Calculated properties

reaction Sc(Me-amd)3(g) + 3/2 [AlH(CH3)2]2(g) → Al3Sc(s) + 3 CH3CHNCH3(g) + 3/2 C2H4(g) + 3 HCN(g) + 3 H2(g) + 3 CH4(g), Me-amd: N,N'-dimethylacetamidinate / optB88-vdW//rev-vdW-DF2 (remark: this method missed its lab check, putting depositions too far uphill) / Gibbs free energy of reaction at 300 °C and 1 bar partial pressure of each gas: -0.05 eV
regular Si atom (as a self-trapping site) near the interface of SiO2 on Si3N4, 2.4 Å into the amorphous Si3N4 from interface 1, at a site bonded to 4 N / HSE06 hybrid DFT (remark: one site in one model) / spin-only total magnetic moment of the supercell, charge state -1: 1 μB / largest atomic Hirshfeld spin population, on Si, charge state -1: 0.51 μB
reaction Ru(C6H6)(tmm)* → Ru(cyclo[CCHCHCHCHCH])(tmm)* + H* on Ru(0001) precovered with 7.5 CO per nm², 1.59 nm² cell, tmm: trimethylenemethane / harmonic transition-state theory on rev-vdW-DF2 (remark: this method missed its lab check on clean surfaces' barriers; any barrier to entering the layer is left out; may be too fast, as any rise to the separated fragments isn't counted) / base-10 logarithm of the reaction probability per incident gas molecule at 300 °C, if not blocked by the layer: 0.0
tetragonal Ta2Si (ditantalum silicide) (I4/mcm), freestanding 0.72 nm thick membrane with (100) surface orientation, made, 7 atomic layers, both faces Si-terminated, 300 K, current along [001] / PBEsol on rescaled r²SCAN geometries (remark: not checked against measurements) / ballistic conductance normalised to width: 8.17 G₀/nm / ballistic conductance per unit cross-sectional area: 0.884 ×10¹⁵ S/m² / ballistic conductance per area normalized to the bulk value: 1.76 / relative conductivity σ/σ_bulk (constant-τ approximation, same τ for both): 1.92
N on O's site near the interface of amorphous Al2O3 on amorphous InGaZnO4, 5.2 Å into the amorphous Al2O3 from interface 2, at a site bonded to 3 Al / HISS (remark: one site in one model; includes a wider rearrangement of the stack; not converged with the cell's size; an unsure charge correction; the same calculation in HSE06 missed its lab check) / effective U for charge state +2: 0.56 eV
Sr in place of Hf paired with a vacancy of O at the 180° domain wall on (100) in polar orthorhombic (Pca21) Hf0.5Zr0.5O2, with the tetragonal pattern reversed and the polar layers in register, cations ordered in planes that alternate along c, charge 0, defect at (0, 0, 0) and (0.25, -0.25, 0.25) of the non-polar parent's cell, 3-fold O site, one defect per 51 Å² of wall / r²SCAN on r²SCAN+rVV10 geometries (remark: not checked against measurements) / magnitude of the defect energy difference between the two domains: 0.007 eV
α-aluminium oxide, Hf–Zn defect pair (Hf(Al)–Zn(Al)), charge +1, spin 1/2, about C1 symmetry, nucleus: Hf with 6 O at 1.99 to 2.09 Å, part of the defect, 3.98 Å from the atom with the most spin / r²SCAN on HSE06 geometries (remark: HSE06, which gave the structure, may spread the hole too far; the isotropic part lacks core polarization) / A_iso(¹⁷⁷Hf): -4.29 MHz / ¹⁷⁷Hf anisotropic hyperfine parameter b (A∥ = a + 2b): 0.22 MHz
the second intermediate in the aqueous cleavage of the Si-N bond of Si(NH2)3-NH2 (a cluster model of silicon nitride) by F⁻, 1 further explicit water, etchant at 1 mol/L, associative path; at this point: adduct / ωB97M-V/SMD//B3LYP-D4 / bond order (Wiberg) of the Si–N linkage to the departing fragment: 0.43 / net atomic charge of the silicon centre from intrinsic atomic orbitals: 1.75 e / intrinsic atomic orbital (IAO) charge of the departing nitrogen: -0.81 e / Wiberg bond order of the new Si–F bond: 0.46
HfZrO4 (hafnium zirconate) (Pc), substitutional W on the Hf site (W(Hf)), polar orthorhombic phase, Hf and Zr in alternate (001) planes, charge 0, spin 1, about C1 symmetry, nucleus: Hf with 7 O at 2.05 to 2.25 Å, 3.53 Å from the atom with the most spin / DD-PBE0 on HSE06 geometries (remark: hardly checked against measurements for such a metal; the isotropic part lacks core polarization) / A_iso(¹⁷⁷Hf): 5.50 MHz / ¹⁷⁷Hf anisotropic hyperfine parameter b (A∥ = a + 2b): 0.34 MHz
Si3H8* → SiH3SiH2SiH2* + H* elementary reaction on Si-terminated CoSi2 ((111) facet) with 4.0 cyclopentadienyl groups per nm² preadsorbed, 1.49 nm² cell / RPBE//rev-vdW-DF2 (remark: the layer has a lower arrangement that the search missed; the clean surface's cell may differ in width; the clean surface's value is doubtful) / change in apparent activation energy relative to the clean surface, both measured from the gas phase: 1.64 eV
Rh-substituting Zr at the [001] symmetric tilt Σ5 (310) grain boundary in CsCl-type RhAl, one solute atom per 0.84 nm² / r2SCAN meta-GGA (remark: not checked against measurements) / solute-induced change in the work of separation per solute atom in the Rice-Wang model, lowest-energy site on either fracture surface (negative = embrittling): -0.35 eV / change in the Griffith work of interfacial separation due to the solute (most stable site on either fracture surface): -0.07 J m-2 / energy to transfer the solute from a substitutional site in bulk RhAl to its most stable site on either fracture surface: -3.09 eV
non-crystalline Ga-Zn oxide of metal composition Ga:Zn = 1:1, defect-free, quenched sample 7 / LAK ΔSCF on r²SCAN geometries (remark: such values missed their lab check; a learned potential made the glass) / change in the mean core-level separation Eb(O 1s) − Eb(Ga 2p) compared with the β-Ga2O3 crystal: -0.09 eV / change in the mean O 1s − Zn 2p binding energy difference relative to crystalline ZnO: -0.28 eV
N2O adsorbed on GaN(0001), with OH on three in four of the top Ga atoms and H2O on the rest, coverage 0.95 per nm², intact / r²SCAN+rVV10 (remark: not checked against measurements; the slab has an unscreened polarization field; the surface is metastable, as it has a lower form) / energy of adsorption, negative when adsorption is favorable: -0.28 eV
BN (F-43m), Si on B's site, net spin 1 μB at charge 0 and 0 μB at charge -1 / HISS (remark: one charge is never the lowest (negative U); such values missed their lab check) / energy released on relaxing charge state 0 from the equilibrium geometry of charge state -1 to its own: 3.28 eV / dimensionless Huang–Rhys coupling constant S for the defect relaxing in charge state 0 from its charge -1 geometry: 34 / accepting-mode phonon energy ħΩ for charge state 0, along the 0/-1 configuration coordinate: 94 meV / accepting-mode phonon energy ħΩ for charge state -1, along the 0/-1 configuration coordinate: 95 meV / emission FWHM at 0 K for hole capture in charge state -1: 0.95 eV
polar o-phase (Pca21) ZrO2 containing uncompensated O vacancies at a site concentration of 1.56%, (111) film at 0% biaxial strain, Zr32O63 cell, uniform polarization reversal through the tetragonal structure / DFT-LDA (remark: the same calculation in r2SCAN+rVV10 missed its lab check; real films switch at far lower fields) / forward-switching intrinsic Ec, from the steepest gradient of the energy–polarization path: 11.1 MV/cm / intrinsic coercive field from the maximum slope of the switching path, backward: 11.5 MV/cm
a-In–Ga–Zn–O with cation ratio In:Ga:Zn = 1:3:2, O atom (neighbours Ga at 1.82 Å (which has 4 O), Zn at 1.87 Å (3 O), Zn at 1.90 Å (4 O); 2.38 Å from the defect) at an O vacancy holding two H (charge 0; as two H on metals; the missing O was bonded to 1 Ga and 3 Zn; nearest metals Zn at 1.7 Å, Zn at 2.0 Å, Ga at 2.3 Å, Zn at 2.9 Å and Ga at 3.2 Å) / HSE06 ΔSCF on r²SCAN geometries (remark: not checked against measurements; a learned potential made the glass) / XPS chemical shift ΔEb of the O 1s level relative to its mean in the defect-free film: -1.18 eV